Computed values

| formula | space group | case | theory | remark | result |
|---|---|---|---|---|---|
| Ti4SnC2Se | P-6m2 | - | r2SCAN | - | a-axis lattice constant 3.214 Å; c lattice constant 12.68 Å |
| (100)-oriented ordered In₀.₂Ga₀.₈P₀.₄As₀.₆ surface | I4̄m2 | 6.0 Å film | r2SCAN | - | calculated band gap 0.47 eV |
| Ca-Pt-Al compound CaPtAl | Pnma | (100) slab, 14.2 Å film | r²SCAN+D3(BJ)-ATM+SOC | doubtful: it includes the strain energy of another functional's geometry | surface energy 1.49 J/m2 |
| Hf3Cr2N5 | I4/mmm | - | r²SCAN+rVV10 | - | mean atomic volume 10.8 Å³ per atom |
| zeta-Cu₁₀Sn₃ | P6₃/m | indium-on-tin substitution (InSn), 1 in 6 | PET-MAD-S 1.6 (machine-learned potential) | - | energy of substitution -0.20 eV |
| scandium silver fluoride (ScAgF₄) | P2₁/c | - | PBEsol | - | E_form -2.90 eV atom⁻¹ |
| CsZnAs | C2/m | (010) surface, 4.2 Å film | HSE12s | - | calculated band gap 0.75 eV |
| Mn-In compound Mn₈In | I4/mmm | - | WC | - | N(E) within ~0.4 eV of E_F 1.242 states/eV per atom |
| francium osmium fluoride (FrOsF₆) | R3̄ | (112̄0) slab, 12.1 Å film | PBEsol | - | surface energy 0.07 J/m2 |
| Sr-Ga-Sn compound Sr₅Ga₂Sn | Fmmm | neutral gallium monovacancy (VGa), 32-atom cell, from the pure elements | r²SCAN-L | doubtful: it includes the strain energy of another functional's geometry | formation energy 1.40 eV |
| ordered MnFe₂Mg₀.₅Zn₀.₅N | I4/mmm | - | LDA | - | magnetic moment 0.87 Bohr magnetons per atom |
| iridium rhodium copper silicide (IrRhCuSi) | F4̄3m | palladium-on-copper substitution (PdCu), 1 in 8 | r2SCAN | - | energy of substitution 1.23 eV |
| Hf-Rh-Pd-Sn compound HfRhPdSn | F4̄3m | neutral rhodium monovacancy (VRh), 32-atom cell | HSE06 | - | N(E) within ~0.4 eV of E_F 0.416 states/eV per atom |
| Fe11Ni2Co2Pt | Pmmm | far pair | EAM (force field) | - | pairwise interaction energy ΔE_int (positive = repulsive) -0.103 eV |
| magnesium rhodium silicide (Mg₅Rh₆Si) | Cmmm | (010) slab, 19.3 Å film | SevenNet-0 (machine-learned potential) | - | surface energy 1.76 J/m2 |
| rocksalt niobium carbide | Fm3̄m | platinum-on-niobium substitution (PtNb), 1 in 27 | r2SCAN | - | N(E) within ~0.4 eV of E_F 0.385 states/eV per atom |
| ScFe2CP | Cmcm | neutral Fe-on-P antisite, 30-atom cell | LDA | - | N(E) within ~0.4 eV of E_F 0.628 states/eV per atom |
| Ba-Sr-Ca compound Ba₂Sr₆Ca | C2/m | - | PBEsol | without LO-TO splitting | ω_max(Γ) 113 1/cm |
| Sc-Ag compound ScAg₄ | I4/m | lead-on-silver substitution (PbAg), 25% Pb | HISS | doubtful: the average over energy may be far from the value at the Fermi level itself, and can even change the other way | N(E) within ~0.4 eV of E_F 0.248 states/eV per atom |
| wolframite-type scandium tantalate | P2/c | zinc-on-scandium substitution (ZnSc), 1 in 4 | LDA | - | net μ_spin per cell 0.996 μB; maximum local spin moment 0.105 μB |
| MgLuAlO4 | R3m | (11-20) surface, 8.4 Å film | r2SCAN | - | ionization potential 5.54 eV |
| TiMnRhCo | F-43m | (110) surface, 8.4 Å film | r2SCAN | doubtful | N(E) within ~0.2 eV of E_F 0.597 states/eV per atom; degree of spin polarisation around E_F -19.54 %; maximum local spin moment 3.936 μB |
| Pt-Ni-Cu compound Pt₄NiCu₅ | C2/m | (100) slab, 13.0 Å film | r2SCAN | - | magnetic moment 0.16 Bohr magnetons per atom |
| Sc-Co-Pd-Zn compound Sc₄CoPd₂Zn | R3̄m | (101̄0) slab, 5.3 Å film | r2SCAN | - | N(E) within ~0.2 eV of E_F 0.809 states/eV per atom |